Calculated properties

Q: What does r2SCAN molecular dynamics give for a recoiling Sb atom in Sb2Te3 (tetradymite structure, bonded to 6 Te, 140-atom cell at 0 K, at r2SCAN+rVV10's lattice, kicked about 3° off [10-10], 42° from pointing at a bonded neighbour, on a line that passes 2.1 Å from the Te atom 2.4 Å ahead, one trajectory after a recoil of 9.95 eV)?
A: The PKA kinetic energy at t = 860.38 fs is 0.02 eV.

Task: estimate the r2SCAN molecular dynamics result for the carbon recoil atom in hexagonal SiC in P63mc, #186 (one simulation of a 51.4 eV primary knock-on atom with 4 bonds to silicon on one of the crystallographically distinct 4H sites, supercell of 192 atoms at 0 K, launched in the [0.45 0.55 -1 0.12] direction, 26° from head-on to a bonded atom, along a line missing the carbon atom 3.0 Å ahead by 0.8 Å).
Answer: PKA kinetic energy at t = 23.72 fs 4.22 eV, PKA kinetic energy at t = 36.68 fs 0.84 eV, PKA kinetic energy at t = 54.31 fs 0.90 eV, PKA kinetic energy at t = 81.62 fs 0.10 eV, PKA kinetic energy at t = 122.4 fs 0.38 eV and PKA kinetic energy at t = 181.43 fs 0.81 eV

Q: What does r2SCAN molecular dynamics give for the oxygen recoil atom in InGaZnO4 (layered, ordered Ga/Zn sites, lattice constants b < a < c, 1 Ga + 3 In neighbours, 182 atoms, T = 0 K, PKA direction [-0.05 1 0.05], 39° from the nearest bond direction, impact parameter 0.5 Å on the O atom 3.3 Å along the path, single run with E_PKA = 15.7 eV) (remark: may be off, as a trajectory didn't conserve energy well)?
A: The PKA kinetic energy at t = 27.9 fs is 4.07 eV, the PKA kinetic energy at t = 41.22 fs is 1.15 eV, the PKA kinetic energy at t = 64.1 fs is 1.01 eV, the PKA kinetic energy at t = 94.28 fs is 0.30 eV, the PKA kinetic energy at t = 139.28 fs is 0.50 eV and the PKA kinetic energy at t = 209.83 fs is 0.32 eV.